## BaNb7O9 (space group No. 123)
r2SCAN results
unscreened intraband plasma energy: 2.96 eV
smallest principal value of unscreened ħω_p: 1.54 eV
lowest plasmon energy ħω_pl: 13.33 eV
αs (opaque sample): 53 %
T_vis of a 10 nm film: 33 %
width of the hyperbolic frequency range: 0.01 eV